Computed values

ZrMgLi2F8 (I-4) (wavelength: 532) was studied in crystal optics for second-harmonic generation (r2SCAN's bands, shifted to HSE06's gap), where its Δn at 532 nm equals 0.012 and its shortest phase-matched second-harmonic wavelength equals 431 nm.